Computed values

| crystal | symmetry | system | theory | incompressibility [GPa] |
|---|---|---|---|---|
| ordered CdSiP0.5Sb1.5 | C2, No. 5 | - | PBEsol0+SOC | 63 |
| Cu7Ag | Fm-3m | - | PBEsol | 159 |
| Ca3Al2GaSi2NbO14 | C2 | - | SevenNet-l3i5 (machine-learned potential) | 99 |
| LaCo2Sn2B | P4/mmm, No. 123 | - | PET-OMat-S (machine-learned potential) | 103 |
| SrCaZnBiAs | Cmc2_1, No. 36 | - | PBEsol | 43 |
| CaMg2Sb2 | P-3m1 | at 6 GPa | PBEsol | 66 |
| Bi3SbO4F4 | Cm | - | rVV10 | 45 |
| RbCdP | P6_3/mmc, No. 194 | - | PBEsol+D3(BJ) | 37 |